Simulation summary

Calculations on Nb3V3Fe2 (C2/m) with r2SCAN yield a formation energy of 0.1 eV per atom.
Calculations on LuOBiS2 (P4/nmm) with r2SCAN+D3(BJ) yield a formation energy of -1.9 eV per atom.